Simulation summary

rhombohedral indium gallium zinc oxide [#160], gallium-site antimony, ordered approximant, net defect charge +2 e by r2SCAN → nearest-neighbor Sb–O distance (3 O atoms) 1.93 Å, Sb–O bond-stretching force constant (3 nearest O neighbours) 18.0 eV/Å², distance from Sb to each of its 4th through 5th closest O neighbors 1.96 Å, k_stretch(Sb–O) for the 4th–5th nearest O 14.7 eV/Å²